Relaxed structures from a DFT study of Ga on Si's site near the interface of SiO2 on the polar faces of GaN

They can include metastable forms and reference structures, such as a clean host or a free molecule. Learned potentials proposed many of the starting structures, and made any amorphous part.

A periodic cell (Ga80H6N75O73Si32, net moment 1 μB), relaxed in r2SCAN:
266
Lattice="11.4786 0 0 -0.4415 11.4701 0 0.483 -0.349 25.1699" pbc="T T T"
N 2.308 8.865 0.434
N 8.456 7.219 0.518
N 4.601 11.131 0.6
N 9.387 4.197 0.698
N 6.252 4.895 0.741
N 3.228 5.748 0.714
N 0.121 6.495 0.711
N 5.411 8.029 0.689
N 1.897 0.478 0.845
N 1.018 3.483 0.846
N 10.716 9.577 0.824
N 7.727 10.37 0.843
N 10.323 1.2 0.903
N 7.206 1.94 0.891
N 4.12 2.736 0.96
Ga 10.258 7.75 1.25
Ga 4.077 9.366 1.215
Ga 3.727 0.898 1.345
Ga 8.018 5.444 1.265
Ga 1.885 7.078 1.256
Ga 7.2 8.566 1.328
Ga 1.037 10.105 1.313
Ga 6.765 0.129 1.38
Ga 8.986 2.445 1.431
Ga 2.772 4.01 1.431
Ga 11.129 4.754 1.356
Ga 5.004 6.217 1.367
Ga 0.572 1.719 1.495
Ga 5.89 3.201 1.52
Ga 9.462 10.902 1.491
N 1.914 7.062 3.241
N 10.265 7.79 3.242
N 4.107 9.332 3.217
N 6.769 0.135 3.342
N 3.695 0.903 3.328
N 11.162 4.736 3.318
N 8.074 5.507 3.255
N 5.004 6.269 3.31
N 7.204 8.55 3.279
N 1.037 10.085 3.278
N 0.6 1.692 3.417
N 8.969 2.45 3.384
N 5.888 3.203 3.434
N 2.784 3.992 3.366
N 9.433 10.859 3.416
Ga 3.233 5.788 3.94
Ga 0.139 6.538 3.894
Ga 8.521 7.273 3.931
Ga 5.429 8.063 3.92
Ga 2.366 8.829 3.923
Ga 10.758 9.554 3.942
Ga 1.929 0.391 3.96
Ga 10.305 1.184 4.019
Ga 7.211 1.912 4.008
Ga 4.104 2.693 3.992
Ga 1.018 3.488 3.993
Ga 9.391 4.251 3.959
Ga 6.332 5.01 3.978
Ga 7.651 10.328 3.969
Ga 4.563 11.092 3.954
N 1.923 0.393 5.919
N 7.209 1.922 5.946
N 4.112 2.704 5.942
N 1.028 3.474 5.929
N 9.397 4.249 5.913
N 6.332 5.012 5.928
N 3.258 5.78 5.888
N 0.159 6.536 5.869
N 8.529 7.283 5.895
N 5.453 8.059 5.894
N 2.38 8.838 5.888
N 10.773 9.569 5.899
N 7.662 10.329 5.926
N 4.576 11.097 5.919
N 10.315 1.174 5.967
Ga 3.688 0.904 6.54
Ga 8.972 2.457 6.547
Ga 2.791 4.009 6.537
Ga 11.173 4.749 6.513
Ga 1.937 7.051 6.505
Ga 10.295 7.798 6.522
Ga 9.438 10.834 6.541
Ga 6.785 0.136 6.569
Ga 0.62 1.682 6.56
Ga 5.893 3.223 6.551
Ga 8.085 5.516 6.59
Ga 5.014 6.283 6.572
Ga 7.215 8.553 6.57
Ga 4.142 9.318 6.571
Ga 1.046 10.087 6.562
N 1.971 7.061 8.441
N 6.803 0.14 8.524
N 3.696 0.911 8.49
N 0.643 1.682 8.533
N 8.971 2.447 8.484
N 5.895 3.227 8.497
N 2.781 4.029 8.476
N 11.173 4.737 8.456
N 5.031 6.279 8.54
N 10.294 7.8 8.472
N 7.234 8.555 8.539
N 4.167 9.317 8.548
N 1.057 10.094 8.545
N 9.462 10.828 8.492
N 8.08 5.507 8.557
Ga 10.306 1.168 9.05
Ga 0.196 6.539 8.994
Ga 7.206 1.944 9.142
Ga 4.102 2.737 9.057
Ga 1.033 3.509 9.118
Ga 9.419 4.218 9.137
Ga 4.587 11.131 9.13
Ga 1.97 0.4 9.174
Ga 6.311 4.984 9.232
Ga 3.258 5.788 9.185
Ga 8.551 7.284 9.2
Ga 5.498 8.032 9.223
Ga 2.385 8.808 9.157
Ga 10.767 9.549 9.17
Ga 7.705 10.339 9.173
N 4.048 2.767 10.939
N 0.266 6.536 10.865
N 10.327 1.169 10.966
N 7.187 1.946 11.093
N 0.985 3.507 11.122
N 9.421 4.183 11.08
N 3.279 5.786 11.122
N 2.427 8.842 11.138
N 7.775 10.359 11.114
N 4.582 11.156 11.097
N 6.282 4.947 11.229
N 8.56 7.265 11.184
N 10.806 9.487 11.162
N 1.995 0.431 11.26
N 5.527 8.047 11.251
Ga 0.579 1.688 11.465
Ga 11.158 4.86 11.602
Ga 4.198 9.357 11.553
Ga 6.846 0.152 11.721
Ga 8.98 2.4 11.713
Ga 5.782 3.121 11.726
Ga 10.398 7.611 11.659
Ga 9.555 10.87 11.724
Ga 3.828 1.058 11.76
Ga 2.79 4.014 11.783
Ga 8.075 5.439 11.766
Ga 1.935 7.018 11.843
Ga 1.081 10.058 11.779
Ga 7.315 8.613 11.905
Ga 4.987 6.246 11.965
O 10.724 6.007 13.085
O 4.928 2.007 13.188
H 2.727 3.839 13.295
O 10.738 -0.093 13.371
O 8.909 1.834 13.431
O 6.143 11.161 13.416
O 8.257 5.256 13.546
O 1.049 9.817 13.636
O 7.458 8.893 13.705
O 4.941 6.088 13.778
H 0.259 10.289 13.975
Si 9.671 5.524 14.25
Si 9.713 0.767 14.336
O 3.28 7.909 14.466
Si 6.985 10.262 14.455
Si 5.002 2.375 14.802
O 6.103 3.583 14.83
O 3.483 10.787 14.838
O 10.174 4.169 14.949
Si 3.971 6.547 15
Ga 2.366 9.377 14.968
O 8.281 11.123 14.975
O 2.806 5.399 15.23
O 3.546 2.85 15.321
O 9.662 6.767 15.287
O 10.572 1.578 15.448
O 5.513 1.166 15.732
O 0.997 3.373 15.658
O 5.941 10.091 15.691
Si 10.901 3.099 15.92
Si 2.496 3.95 15.89
Si 4.654 11.066 15.919
O 7.376 5.805 15.993
Si 6.79 4.277 16.127
Si 8.522 6.902 16.417
O 4.738 6.728 16.469
O 1.471 9.228 16.466
O 8.158 8.475 16.613
O 7.913 3.261 16.68
O 10.441 9.853 16.903
O 5.612 4.402 17.241
O 4.132 10.81 17.436
O 10.348 3.253 17.457
O 2.606 4.093 17.473
Si 8.943 9.612 17.485
Si 0.416 9.509 17.594
O 8.009 10.917 17.687
Si 5.246 5.892 17.797
O 9.102 6.438 17.853
Si 8.81 3.143 18.033
O 0.323 8.161 18.507
O 0.872 10.773 18.536
O 6.582 6.377 18.64
O 8.518 1.769 18.818
Si 2.719 4.835 18.884
O 4.048 5.773 18.873
Si 4.793 -0.202 18.973
Si 7.932 0.27 18.996
Si 8.117 5.928 19.039
O 9.242 9.134 19.01
O 6.339 0.236 19.131
O 8.357 4.319 19.066
O 3.92 1.14 19.248
O 1.432 5.772 19.173
Si 0.942 7.233 19.669
O 2.844 3.623 19.928
O 3.938 10.029 19.965
Si 1.134 -0.181 20.067
O 1.6 1.353 20.321
Si 3.073 2.069 20.277
O 2.245 7.972 20.279
Si 9.36 10.052 20.347
O 8.075 11.034 20.347
O 8.579 6.568 20.445
O 10.62 11.061 20.45
O 11.231 6.987 20.764
Si 2.818 9.341 20.93
O 1.596 10.392 21.062
Si 9.744 7.299 21.308
O 9.474 8.893 21.46
O 3.938 2.176 21.642
O 5.346 0.034 22.316
O 3.241 8.937 22.458
Si 4.825 1.475 22.778
O 9.626 6.719 22.84
O 5.729 8.966 23.407
O 6.042 2.239 23.545
O 4.921 4.477 23.5
O 11.068 4.586 23.537
O 1.122 7.656 23.515
O 9.782 2.225 23.62
O 8.362 4.401 23.632
O 2.328 5.046 23.56
O 1.127 1.195 23.728
O 6.964 6.562 23.665
O 7.792 -0.241 23.801
O 4.271 6.918 23.8
O 8.317 8.64 23.83
Si 2.294 8.707 23.772
Ga 5.603 10.709 23.765
O 9.917 10.651 23.819
O 3.705 1.039 23.94
Ga 0.76 5.904 23.912
O 1.645 10.205 23.877
Si 9.795 3.767 24.041
Ga 6.603 4 23.955
Si 8.514 7.055 23.954
Ga 10.864 0.892 24.096
Si 3.778 5.388 24.086
Si 5.73 7.566 24.087
Si 8.45 10.174 24.24
Si 2.319 0.285 24.253
H 7.664 1.558 25.034
H 1.51 3.082 24.991
H 11.146 9.348 24.977
H 4.682 2.407 25.114

A periodic cell (Ga80H6N75O73Si32, charge +1), relaxed in r2SCAN:
266
Lattice="11.4786 0 0 -0.4415 11.4701 0 0.483 -0.349 25.1699" pbc="T T T"
N 2.318 8.87 0.445
N 8.465 7.225 0.523
N 4.611 11.139 0.612
N 9.398 4.205 0.713
N 3.235 5.756 0.732
N 0.131 6.503 0.728
N 5.418 8.036 0.703
N 6.261 4.903 0.754
N 10.727 9.585 0.837
N 1.908 0.484 0.856
N 10.334 1.207 0.915
N 7.217 1.949 0.902
N 1.028 3.492 0.861
N 7.739 10.376 0.854
N 4.129 2.746 0.972
Ga 4.086 9.375 1.221
Ga 3.738 0.906 1.349
Ga 8.027 5.452 1.269
Ga 1.895 7.088 1.265
Ga 10.267 7.757 1.255
Ga 7.21 8.572 1.331
Ga 1.049 10.112 1.318
Ga 6.777 0.137 1.383
Ga 8.998 2.453 1.437
Ga 2.782 4.019 1.444
Ga 11.139 4.763 1.367
Ga 5.013 6.224 1.377
Ga 0.583 1.726 1.501
Ga 5.901 3.209 1.527
Ga 9.473 10.91 1.498
N 4.119 9.342 3.232
N 3.707 0.915 3.339
N 11.175 4.749 3.335
N 8.088 5.518 3.268
N 5.015 6.279 3.326
N 1.926 7.073 3.259
N 10.278 7.8 3.257
N 7.217 8.559 3.289
N 1.05 10.095 3.292
N 6.783 0.145 3.352
N 0.612 1.704 3.43
N 8.982 2.461 3.396
N 5.901 3.213 3.446
N 2.796 4.004 3.384
N 9.446 10.869 3.428
Ga 3.245 5.801 3.949
Ga 0.151 6.55 3.902
Ga 8.534 7.283 3.937
Ga 5.443 8.074 3.922
Ga 2.378 8.84 3.931
Ga 10.77 9.565 3.948
Ga 1.941 0.403 3.962
Ga 10.318 1.195 4.023
Ga 7.225 1.922 4.011
Ga 4.117 2.703 3.995
Ga 1.029 3.499 4.001
Ga 9.404 4.262 3.966
Ga 6.346 5.021 3.981
Ga 7.664 10.338 3.971
Ga 4.576 11.104 3.955
N 1.935 0.408 5.93
N 1.04 3.489 5.947
N 9.415 4.262 5.929
N 6.349 5.025 5.939
N 3.272 5.796 5.911
N 0.176 6.551 5.892
N 8.546 7.296 5.911
N 5.469 8.072 5.905
N 2.393 8.851 5.909
N 10.786 9.582 5.915
N 7.677 10.341 5.935
N 4.591 11.111 5.928
N 10.329 1.187 5.979
N 7.225 1.936 5.955
N 4.127 2.718 5.952
Ga 3.702 0.918 6.538
Ga 2.807 4.019 6.535
Ga 11.187 4.765 6.524
Ga 1.952 7.067 6.517
Ga 10.31 7.811 6.53
Ga 9.451 10.848 6.543
Ga 6.802 0.149 6.567
Ga 0.631 1.696 6.562
Ga 8.987 2.469 6.552
Ga 5.91 3.235 6.551
Ga 8.1 5.527 6.593
Ga 5.035 6.297 6.571
Ga 7.23 8.567 6.574
Ga 4.162 9.334 6.567
Ga 1.058 10.104 6.561
N 6.822 0.154 8.528
N 3.71 0.928 8.494
N 0.656 1.703 8.547
N 8.988 2.461 8.496
N 5.913 3.24 8.505
N 2.798 4.04 8.486
N 11.193 4.765 8.484
N 1.992 7.082 8.486
N 10.313 7.812 8.496
N 9.477 10.843 8.503
N 8.099 5.518 8.568
N 5.056 6.294 8.554
N 7.248 8.569 8.552
N 4.189 9.336 8.556
N 1.07 10.116 8.562
Ga 0.206 6.559 9.006
Ga 10.32 1.182 9.057
Ga 7.222 1.954 9.145
Ga 4.123 2.746 9.056
Ga 1.05 3.525 9.122
Ga 9.434 4.229 9.143
Ga 2.416 8.859 9.132
Ga 4.607 11.153 9.124
Ga 1.984 0.426 9.173
Ga 6.335 4.992 9.233
Ga 3.297 5.784 9.155
Ga 8.562 7.296 9.2
Ga 5.513 8.051 9.233
Ga 10.777 9.568 9.174
Ga 7.719 10.354 9.179
N 4.062 2.788 10.94
N 0.305 6.577 10.922
N 10.343 1.184 10.98
N 7.198 1.956 11.102
N 1.004 3.534 11.135
N 9.447 4.199 11.091
N 3.308 5.793 11.142
N 7.787 10.369 11.123
N 4.59 11.185 11.08
N 6.299 4.957 11.236
N 8.578 7.268 11.187
N 2.46 8.89 11.181
N 10.816 9.5 11.168
N 2.006 0.451 11.275
N 5.537 8.061 11.268
Ga 0.591 1.711 11.466
Ga 2.021 7.081 11.516
Ga 11.173 4.866 11.636
Ga 4.259 9.411 11.619
Ga 6.857 0.164 11.739
Ga 8.99 2.411 11.721
Ga 5.797 3.128 11.735
Ga 10.389 7.645 11.683
Ga 9.558 10.886 11.732
Ga 3.841 1.073 11.76
Ga 2.808 4.002 11.797
Ga 8.092 5.445 11.769
Ga 1.07 10.102 11.798
Ga 7.335 8.621 11.912
Ga 5.035 6.261 11.983
O 10.757 6.029 13.107
O 4.931 1.975 13.176
H 2.757 3.867 13.309
O 10.715 -0.114 13.393
O 8.857 1.79 13.416
O 6.06 10.977 13.363
O 8.286 5.241 13.542
O 0.98 9.734 13.63
O 7.483 8.817 13.719
O 4.915 6.064 13.781
H 0.196 10.211 13.979
Si 9.667 0.74 14.341
Si 9.691 5.517 14.262
O 3.065 7.753 14.299
Si 6.955 10.176 14.455
Si 4.989 2.332 14.796
O 6.079 3.551 14.808
O 3.483 10.655 14.787
O 10.206 4.148 14.921
Ga 2.319 9.288 14.939
O 8.213 11.098 14.941
Si 3.88 6.487 14.96
O 2.758 5.309 15.201
O 3.528 2.784 15.322
O 9.661 6.749 15.302
O 10.493 1.553 15.468
O 5.491 1.086 15.677
O 0.976 3.274 15.671
O 5.913 10.014 15.69
Si 10.868 3.066 15.931
Si 2.467 3.872 15.901
O 7.325 5.836 15.943
Si 4.621 10.991 15.896
Si 6.749 4.303 16.089
O 4.623 6.758 16.423
Si 8.488 6.906 16.4
O 1.489 9.172 16.47
O 8.154 8.486 16.584
O 7.874 3.303 16.659
O 10.455 9.827 16.869
O 5.542 4.441 17.168
O 4.076 10.776 17.406
O 10.299 3.261 17.453
O 2.57 4.059 17.474
Si 8.954 9.611 17.462
Si 0.417 9.471 17.586
O 8.038 10.929 17.649
Si 5.177 5.921 17.752
O 9.044 6.431 17.838
Si 8.754 3.161 18.023
O 0.304 8.118 18.484
O 0.87 10.733 18.529
O 6.521 6.396 18.589
O 8.45 1.778 18.784
O 3.993 5.781 18.836
Si 4.768 -0.239 18.947
Si 2.687 4.813 18.884
Si 7.916 0.261 18.956
Si 8.05 5.939 19.024
O 9.244 9.136 18.986
O 6.324 0.17 19.066
O 8.285 4.328 19.058
O 3.925 1.119 19.234
O 1.393 5.733 19.185
Si 0.907 7.203 19.665
O 2.855 3.603 19.922
O 3.911 9.998 19.944
Si 1.128 -0.203 20.056
O 1.604 1.33 20.3
Si 3.078 2.046 20.268
O 2.208 7.946 20.277
Si 9.345 10.054 20.328
O 8.064 11.04 20.311
O 8.515 6.585 20.426
O 10.611 11.055 20.435
O 11.181 6.976 20.744
Si 2.796 9.313 20.92
O 1.579 10.371 21.06
Si 9.697 7.298 21.288
O 9.435 8.896 21.442
O 3.937 2.157 21.635
O 5.351 0.032 22.32
O 3.235 8.915 22.444
Si 4.832 1.476 22.778
O 9.595 6.716 22.819
O 5.722 8.972 23.423
O 6.049 2.243 23.541
O 4.922 4.477 23.518
O 11.067 4.604 23.549
O 1.118 7.665 23.532
O 9.792 2.232 23.636
O 2.33 5.047 23.58
O 1.137 1.2 23.741
O 8.366 4.407 23.652
O 6.959 6.566 23.678
O 7.802 -0.235 23.814
O 4.27 6.923 23.817
O 8.318 8.645 23.841
Si 2.303 8.708 23.772
Ga 5.613 10.717 23.77
O 9.928 10.654 23.831
Ga 0.766 5.912 23.924
O 1.672 10.212 23.882
O 3.718 1.05 23.951
Ga 6.607 4.001 23.96
Si 8.511 7.057 23.955
Ga 10.874 0.896 24.102
Si 9.801 3.775 24.053
Si 3.781 5.391 24.101
Si 5.729 7.572 24.1
Si 8.459 10.178 24.248
Si 2.333 0.292 24.26
H 7.676 1.567 25.044
H 1.523 3.094 25.007
H 11.156 9.355 24.989
H 4.687 2.418 25.125

A periodic cell (Ga80H6N75O73Si32, charge +3), relaxed in r2SCAN:
266
Lattice="11.4786 0 0 -0.4415 11.4701 0 0.483 -0.349 25.1699" pbc="T T T"
N 2.334 8.911 0.395
N 8.486 7.27 0.519
N 4.628 11.189 0.59
N 9.411 4.252 0.695
N 6.281 4.956 0.72
N 3.254 5.802 0.705
N 0.142 6.546 0.703
N 5.442 8.083 0.668
N 1.929 0.534 0.817
N 1.043 3.542 0.838
N 10.745 9.633 0.81
N 7.756 10.427 0.84
N 10.349 1.253 0.89
N 7.231 2.001 0.874
N 4.143 2.795 0.929
Ga 1.905 7.136 1.232
Ga 10.285 7.805 1.237
Ga 4.1 9.417 1.183
Ga 3.753 0.958 1.327
Ga 11.152 4.81 1.349
Ga 8.048 5.501 1.261
Ga 7.229 8.621 1.31
Ga 1.068 10.159 1.282
Ga 6.797 0.19 1.365
Ga 9.017 2.501 1.418
Ga 2.794 4.068 1.422
Ga 5.03 6.279 1.351
Ga 0.599 1.776 1.471
Ga 5.912 3.264 1.495
Ga 9.492 10.96 1.478
N 1.939 7.125 3.228
N 10.292 7.852 3.236
N 4.135 9.396 3.197
N 6.799 0.204 3.329
N 3.72 0.976 3.311
N 11.188 4.801 3.317
N 8.1 5.569 3.256
N 5.029 6.331 3.297
N 7.233 8.612 3.269
N 1.065 10.151 3.257
N 0.626 1.762 3.402
N 8.997 2.517 3.378
N 5.911 3.271 3.416
N 2.808 4.058 3.361
N 9.462 10.925 3.407
Ga 1.956 0.458 3.939
Ga 3.259 5.854 3.932
Ga 0.167 6.601 3.888
Ga 8.551 7.335 3.928
Ga 5.461 8.124 3.902
Ga 2.394 8.892 3.904
Ga 10.788 9.615 3.929
Ga 4.591 11.16 3.928
Ga 10.336 1.249 4.01
Ga 7.239 1.981 3.996
Ga 4.131 2.761 3.987
Ga 1.044 3.552 3.995
Ga 9.421 4.314 3.963
Ga 6.358 5.074 3.976
Ga 7.682 10.39 3.954
N 1.942 0.477 5.899
N 7.233 2.01 5.936
N 4.131 2.791 5.942
N 1.049 3.555 5.94
N 9.424 4.328 5.923
N 6.351 5.09 5.93
N 3.279 5.859 5.886
N 0.182 6.61 5.867
N 8.556 7.353 5.897
N 5.484 8.126 5.875
N 2.404 8.913 5.872
N 10.793 9.64 5.888
N 7.687 10.403 5.911
N 4.6 11.188 5.891
N 10.341 1.253 5.962
Ga 6.812 0.22 6.546
Ga 3.703 0.989 6.526
Ga 11.194 4.836 6.538
Ga 1.953 7.129 6.502
Ga 10.32 7.871 6.527
Ga 4.18 9.405 6.523
Ga 1.064 10.173 6.535
Ga 9.46 10.914 6.535
Ga 0.641 1.762 6.567
Ga 8.996 2.536 6.552
Ga 5.914 3.305 6.558
Ga 2.81 4.098 6.552
Ga 8.101 5.591 6.601
Ga 5.029 6.363 6.579
Ga 7.239 8.63 6.563
N 1.984 7.15 8.445
N 6.841 0.232 8.494
N 3.703 1.007 8.477
N 0.669 1.769 8.546
N 8.997 2.53 8.489
N 5.912 3.317 8.509
N 2.795 4.136 8.501
N 11.196 4.838 8.494
N 10.322 7.874 8.482
N 7.263 8.631 8.532
N 4.229 9.419 8.476
N 1.076 10.185 8.509
N 9.49 10.912 8.486
N 8.089 5.582 8.573
N 5.034 6.364 8.56
Ga 0.222 6.634 9.048
Ga 10.333 1.25 9.066
Ga 7.231 2.025 9.144
Ga 4.115 2.825 9.06
Ga 1.053 3.591 9.147
Ga 2.452 8.927 9.052
Ga 4.621 11.233 9.08
Ga 1.987 0.471 9.179
Ga 9.437 4.295 9.161
Ga 3.264 5.893 9.223
Ga 8.578 7.358 9.204
Ga 5.519 8.125 9.213
Ga 10.797 9.631 9.159
Ga 7.729 10.422 9.162
Ga 6.317 5.073 9.259
N 4.034 2.88 10.941
N 10.352 1.255 10.984
N 0.303 6.661 10.956
N 2.552 9.004 10.969
N 4.618 11.308 11.015
N 7.197 2.04 11.093
N 9.437 4.262 11.102
N 10.831 9.563 11.139
N 7.794 10.437 11.097
N 0.998 3.591 11.154
N 3.227 5.951 11.213
N 8.586 7.326 11.184
N 5.544 8.145 11.235
N 2.001 0.466 11.327
N 6.25 5.056 11.289
Ga 0.602 1.756 11.501
Ga 4.293 9.539 11.544
Ga 6.866 0.244 11.735
Ga 3.83 1.14 11.731
Ga 8.99 2.47 11.745
Ga 5.779 3.198 11.726
Ga 11.172 4.942 11.661
Ga 1.948 7.331 11.705
Ga 10.39 7.724 11.709
Ga 9.568 10.939 11.714
Ga 2.788 4.12 11.812
Ga 8.079 5.517 11.794
Ga 1.116 10.044 11.787
Ga 7.334 8.685 11.879
Ga 4.967 6.398 12.009
O 4.942 2 13.147
O 10.732 6.011 13.162
O 1.336 8.702 13.188
H 2.805 3.945 13.321
O 5.996 10.876 13.27
O 10.662 -0.136 13.38
O 8.783 1.739 13.392
O 8.245 5.249 13.559
O 7.491 8.796 13.686
O 4.628 6.571 13.832
Si 9.609 0.69 14.326
Si 9.658 5.476 14.297
Si 6.895 10.127 14.412
O 3.397 10.486 14.619
Si 4.934 2.247 14.785
Ga 2.075 9.255 14.785
O 5.977 3.497 14.944
O 10.142 4.081 14.938
O 8.102 11.092 14.928
O 3.447 2.618 15.296
O 2.868 5.165 15.261
Si 3.954 6.369 15.275
O 10.451 1.496 15.444
O 9.612 6.654 15.396
O 5.411 0.936 15.57
O 2.992 7.735 15.55
O 5.803 9.888 15.592
O 0.938 3.248 15.671
Si 4.501 10.854 15.781
Si 10.832 2.994 15.927
Si 2.453 3.731 15.928
O 7.349 5.58 16.092
Si 6.761 4.063 16.256
O 1.199 9.607 16.253
Si 8.453 6.72 16.516
H 2.801 7.846 16.495
O 7.906 3.028 16.694
O 4.812 6.403 16.655
O 7.977 8.262 16.689
O 10.193 9.747 16.838
O 3.958 10.696 17.308
O 5.657 4.112 17.45
O 10.327 3.127 17.477
O 2.617 3.915 17.496
Si 0.204 9.543 17.478
Si 8.745 9.453 17.497
O 7.752 10.711 17.669
O 9.061 6.289 17.949
Si 5.262 5.581 18.023
Si 8.8 2.945 18.062
O 0.378 8.108 18.263
O 0.582 10.745 18.517
Si 4.605 -0.22 18.834
O 8.494 1.557 18.809
O 6.567 6.129 18.836
Si 2.597 4.691 18.903
Si 7.745 0.129 18.959
O 6.146 0.233 19.022
O 3.999 5.516 19.018
O 1.354 5.721 19.013
O 9.169 9.04 19.012
O 3.706 1.117 19.076
O 8.364 4.111 19.11
Si 8.131 5.717 19.149
Si 0.898 7.202 19.504
O 3.744 10.069 19.891
O 2.525 3.498 19.967
O 2.243 7.869 20.122
Si 0.475 11.164 20.081
Si 2.91 1.956 20.224
Si 9.181 9.969 20.348
O 7.829 10.857 20.317
O 1.498 1.168 20.416
O 8.611 6.362 20.544
O 10.399 11.027 20.495
O 11.2 7.05 20.632
Si 2.687 9.258 20.826
O 1.339 10.139 20.986
Si 9.741 7.251 21.294
O 3.911 2.088 21.501
O 9.327 8.81 21.454
O 5.436 0.09 22.297
O 3.189 8.903 22.349
Si 4.81 1.516 22.687
O 9.713 6.758 22.873
O 6.02 2.344 23.414
O 5.699 9.015 23.39
O 4.938 4.501 23.493
O 11.119 4.586 23.532
O 1.102 7.705 23.512
O 9.771 2.253 23.64
O 8.408 4.46 23.611
O 2.343 5.096 23.556
O 7.003 6.596 23.648
O 1.146 1.252 23.722
Si 2.293 8.747 23.71
O 7.818 -0.193 23.8
O 4.322 6.937 23.766
O 8.305 8.677 23.849
O 1.706 10.266 23.825
O 9.946 10.681 23.81
Ga 5.634 10.753 23.775
O 3.734 1.088 23.881
Ga 6.652 4.112 23.92
Ga 0.764 5.947 23.894
Si 8.56 7.095 23.947
Si 9.826 3.801 24.032
Ga 10.883 0.929 24.068
Si 3.79 5.43 24.08
Si 5.768 7.611 24.062
Si 2.345 0.341 24.222
Si 8.477 10.216 24.233
H 7.72 1.615 25.018
H 1.529 3.152 24.982
H 11.165 9.398 24.962
H 4.683 2.468 25.081
